Simulation summary

| Formula | Space group | Functional | Result | expt. |
|---|---|---|---|---|
| NaBaB$_{5}$O$_{9}$ | P2$_{1}$/c, no. 14 | r²SCAN | shear modulus G 24.6 GPa; modulus of elasticity 60.1 GPa; Poisson coefficient 0.22; volumetric mass density 3.18 g/cm3; bulk modulus 30.3 GPa; universal anisotropy factor A$_{U}$ 2.6 | density = 3.232 g/cm³ (calculated from X-ray cell, X-ray diffraction) |
| LaCu$_{2}$Zn | P6$_{3}$/mmc, no. 194 | r²SCAN | Bader volume averaged over La sites 24.4 Å³; Bader volume averaged over Cu sites 17.5 Å³; Bader volume averaged over Zn sites 17.8 Å³ | - |
| MnReF$_{6}$ | R$\bar{3}$, no. 148 | r2SCAN+U | average volume per atom 14 Å³/atom | - |
| Sr2PtO3 | Immm | r²SCAN | nearest-neighbour bond length d(Pt–O) 2.00 Å; nearest-neighbour bond length d(Sr–O) 2.45 Å | - |